| crystal | space group | functional | result |
|---|---|---|---|
| triclinic Fe9Ti3O16 | P-1 | r²SCAN+U shifted to the HSE06 gap | long-wavelength index of refraction 2.31; high-frequency relative permittivity 5.33; refractive index n (λ = 589 nm) 2.58; optical anisotropy Δn in the long-wavelength limit 0.062; Δn(589 nm) 0.110; E_onset (direct absorption, α = 1/μm) 1.87 eV |
| tetragonal Ba2CuGa7 | P4mm | DFT (r2SCAN) | CIE L* 81; CIELAB a* 1; CIELAB b* (+ yellow, − blue) 1; CIELAB chroma C* 1 |
| orthorhombic Sr5Sn2P6 | Pbam | r²SCAN+rVV10 shifted to the HSE06 gap | calculated absorption onset relative to the band gap 0.28 eV; E_onset (direct absorption, α = 10/μm) 2.35 eV; α_dir(589 nm) 7.1 per μm; ideal solar cell efficiency η (thickness L = 0.5 μm, direct absorption) 24.1 % |
| orthorhombic Sr2InTeSe5 | Cmc21 | r²SCAN+rVV10 | Drude plasma frequency 1.95 eV; rms band velocity at the Fermi level 8.54 ×10⁵ m/s; electrical resistivity times electron MFP 111 ×10⁻¹⁶ Ω m²; minimum plasma energy ħω_p 0.08 eV; maximum plasma frequency 3.36 eV; resistivity scaling figure of merit ρλ for the best axis 37.2 ×10⁻¹⁶ Ω m² |
| orthorhombic La3Ga4Ge4 | Immm | DFT (r2SCAN) | unscreened intraband plasma energy 3.94 eV; minimum Drude plasma frequency over polarization directions 3.67 eV; lowest plasmon energy 13.61 eV; localized surface plasmon resonance quality factor −ε1/ε2 at 633 nm 0.33; solar absorptance of an opaque sample 37 %; visible light transmittance of a 10 nm film 24 % |
| orthorhombic Sr2RhPdZn | Imm2 | DFT (r2SCAN) | CIE L* 73; CIELAB a* 4; CIELAB b* (+ yellow, − blue) 2; CIELAB chroma C* 4 |
| orthorhombic Cu3B6O12·H2O | Fdd2 | r²SCAN shifted to the HSE06 gap | long-wavelength index of refraction 1.79; high-frequency relative permittivity 3.20; refractive index n (λ = 589 nm) 1.82; optical anisotropy Δn in the long-wavelength limit 0.037; Δn(589 nm) 0.045; Abbe no. 34 |
| orthorhombic PtAu2Zn4 | Cmmm | DFT (r2SCAN) | G 35.6 GPa; E-modulus 97.9 GPa; Poisson ratio 0.37; density 12.4 g/cc; bulk modulus (K) 128 GPa; elastic anisotropy (universal index) 1.5 |